Benchmark for BaZnFe6O11 (R-3m)

Density. Calculations give 5.43 g/cm³ with r2SCAN+U. Measurements give 5.46 g/cm³ (Y-type hexaferrite (Zn2Y), single crystal), 5.41 g/cm³ (Y-type hexagonal ferrite, X-ray density) and 5.4 g/cm³ (Y-type hexaferrite, X-ray density).

Net moment. Calculations give 0.526 μB/atom with r2SCAN+U. In the lab it is 0.484 μB (saturation moment per atom, Y-type hexaferrite).